Task: estimate the r2SCAN meta-GGA result for Ga solute at the Σ5(210)[001] STGB in fcc Al (Al-site substitution, d = 1.3 Å from the GB plane, GB area per solute 0.89 nm²) (remark: this method missed its lab check).
Answer: solute segregation energy, referenced to a substitutional site in bulk Al (negative values favour segregation) -0.28 eV